Computed values

ordered BaHf$_{0.5}$Zr$_{0.5}$S$_3$ (P2$_1$/c)
functional: PET-OMAD-S (machine-learned potential)
energy relative to the composition-weighted average of BaZrS$_3$ and BaHfS$_3$ in their Pnma forms: -0.903 meV per atom

ordered BaHf$_{0.75}$Zr$_{0.25}$S$_3$ (P$\bar{1}$)
functional: r2SCAN
energy relative to the composition-weighted average of BaZrS$_3$ and BaHfS$_3$ in their Pnma forms: -0.011 meV per atom